compound; symmetry; theory; result; expt.
GeSb₂SeTe₃; Imm2; PBE; "lattice constant a 5.972 Å; lattice constant b 6.103 Å; lattice constant c 12.41 Å; density 5.712 g/cm³; mean distance to the nearest neighbour 2.797 Å"; -
V2O5; I4/mmm; PBEsol; "lattice constant a 4.923 Å; lattice constant c 8.730 Å; density 2.854 g/cm³; mean distance to the nearest neighbour 1.772 Å"; V2O5 (Pmmn): density = 3.357 g/cm³